When Zr3Sb (space group I-4, No. 82) is calculated with DFT-r2SCAN, the volume is 23 Å³/atom.

We ran DFT-HSE06 on CdGa4Sb4S (space group R3m) and found that its calculated band gap is 0.8 eV.

We ran r2SCAN+rVV10 on Ho3AlS6 (space group Cmc21, No. 36) and found that its energy of formation is -2.1 eV/atom.

When LaY3Mn4Si4 (space group P4mm) is calculated with DFT-r2SCAN, the net moment is 0.0 μB/atom.